Calculated properties

r2SCAN predicts that NdCoSi2 (space group Cmcm) has a shear modulus μ of 67 GPa and an elastic modulus (E) of 171 GPa.

r²SCAN+rVV10 predicts that Ti2MoTe2S4 (space group R-3m) has a V/N of 21.3 Å3/atom.